Simulation summary

Compound; Symmetry; Case; Functional; Result
AcPdCu4; Cmmm; interstitial H; DFT (r2SCAN); "binding energy of an extra hydrogen atom to the host lattice -0.05 eV; relaxation volume of one H interstitial 2.8 Å3; change in total magnetic moment of the cell on adding one H atom 0.00 μB"
trigonal Rb2GeTeO6; P-31c; -; hybrid DFT (HSE06); calculated band-gap energy 4.56 eV
ZnWO4; P2/c; -; DFT (r2SCAN); magnetization M 0.00 Bohr magnetons per atom
orthorhombic calcium iridium carbide Ca3IrC; Immm; -; r²SCAN+rVV10; atomic volume 28.6 Å³ per atom
orthorhombic KSi3P3; Pmn21; (010) slab; r²SCAN+rVV10; E_vac − E_VBM 3.90 eV
cubic zirconium titanium arsenide Zr3TiAs4; Pm-3m; (100) slab; r²SCAN+rVV10; surface energy 0.84 J m-2
rhombohedral rubidium lead fluoride RbPbF3; R3c; -; DFT-LDA; atomic volume 19.0 Å³ per atom
monoclinic Si7P6S2; P2/m; -; DFT (r2SCAN); atomic volume 25.3 Å³ per atom
spinel Sc2CdS4; -; -; r²SCAN+rVV10; "density ρ 3.55 g/cc; energy relative to the most stable decomposition products -22 meV atom⁻¹; energy of cohesion 4.98 eV per atom"
tetragonal Pd-Bi compound Pd2Bi; I4/mmm; -; DFT (r2SCAN); atomic volume 18.6 Å³ per atom
La2RuIr; I4/mmm; (112) surface; r²SCAN+rVV10; surface energy 1.12 J m-2
tetragonal GdLiOSe; P4/nmm; -; DFT (r2SCAN); "density ρ 6.21 g/cc; energy relative to the most stable decomposition products 9 meV atom⁻¹; energy of cohesion 5.35 eV per atom"
Ag2Au3SeS4; C2/m; neutral Ag vacancy, Ag-rich; DFT (r2SCAN); formation energy 1.29 eV
tetragonal palladium antimonide Pd4Sb; I4/m; -; DFT (r2SCAN); "density ρ 11.41 g/cc; energy relative to the most stable decomposition products 15 meV atom⁻¹; energy of cohesion 4.13 eV per atom; total density of states (TDOS) at E_F 0.46 per eV per atom"
SrCaZn2F8; I-4; -; r²SCAN+rVV10; E_f -3.43 eV per atom
monoclinic indium zirconium fluoride InZrF7; P21; -; r²SCAN+rVV10; "DOS effective mass of electrons m_de 0.97 m0; m*_e along the lightest axis 0.64 m0; electron effective mass in the heaviest direction 1.68 m0; splitting between the lowest and next conduction bands at the conduction band minimum 1.18 eV; DOS effective mass m_d* for holes 19.74 m0; m_h* along the lightest direction 10.88 m0"